Computed values

compound  symmetry  theory  hole polaron coupling constant α  electron polaron coupling constant α
rhombohedral LiSr3NbO6  No. 167  DFT (r2SCAN)  5.7  3.8